{"formula": "trigonal Mg2Ni2O9Ta2", "sg": "P-3c1, trigonal", "xc": "r²SCAN+U", "K_0 [GPa]": 179}